Calculated properties

| crystal | symmetry | case | functional | remark | result |
|---|---|---|---|---|---|
| HgIn4P4S | R3m | - | DFT-r2SCAN | - | heat of formation -0.36 eV/atom |
| orthorhombic In3 S4 | Cmmm | - | r2SCAN-L | - | heat of formation -0.70 eV/atom |
| Ge2ZnO2Cl2 | C2/m | - | r2SCAN+rVV10 | - | volume 17.3 A^3/atom |
| rhombohedral As2 Ba1 O11 Ta2 | R-3m | +1.5% [1-100]/[11-20] shear strain | DFT-r2SCAN | - | mean nearest-neighbour distance 1.825 Å; shortest As–neighbor distance in the first coordination shell 1.661 Å; first-shell As bond distance (max.) 1.700 Å |
| orthorhombic CuGeO3 | - | +3% [001]/[100] shear strain | OFR2 | - | maximum local spin moment 0.649 μB |
| Rb4CuAu3O8 | Cm | at 1.5 GPa | DFT-PBEsol | doubtful | harmonic average of the effective mass of holes over crystal directions 2.179 m_0 |
| orthorhombic C1 S2 | Cmce | external pressure of 4 GPa | TASK | - | electron effective mass m* 0.90 m_0 |
| tetragonal Ba2 Cu1 Fe1 O3 S1 | P4/nmm | - | DFT-PBEsol | - | DOS near EF (about ±0.4 eV) 0.388 states/eV per atom; spin polarisation in the vicinity of the Fermi level -65.37 %; maximum local spin moment 3.558 μB |